{"compound": "ordered Na0.5Li0.5BaAs", "space_group": "P-62m", "method": "GGA-PBEsol", "remark": "doubtful: it includes the strain energy of another functional's geometry", "formation energy per atom [eV atom⁻¹]": -0.90}
{"compound": "Ba2VRuO6", "space_group": "P4/mmm", "method": "DFT-LDA", "remark": "doubtful: it includes the strain energy of another functional's geometry", "formation energy per atom [eV atom⁻¹]": -2.62}